Compound	Space group	Functional	V/N [Å³/atom]
ZnNi4Y2Si3	#115	DFT-r2SCAN	14.9